Computed values

Task: estimate the r²SCAN result for Pd2In3 [P-3m1].
Answer: phonon energy at 50% accumulation of the 77 K electrical resistivity 11 meV